Computed values

Task: estimate the r2SCAN result for Ga₂SrS₄ [I422].
Answer: harmonic average of the effective mass of holes over crystal directions 0.866 m_0, G_H 25.05 GPa, modulus of elasticity (Hill average) 62.09 GPa, elastic stiffness coefficient c11 61.11 GPa, elastic stiffness coefficient c12 24.02 GPa and elastic stiffness coefficient c13 19.25 GPa

Task: estimate the DSH result for a Cs_{Ba} center (12-fold site) in Nb₂SrBa₃O₉ [P3̄m1] (1 in 9).
Answer: calculated max. energy gap near E_F 4.178 eV, net spin magnetization integrated over the cell 1 Bohr magnetons and maximum spin magnetic moment on a single atom 0.205 Bohr magnetons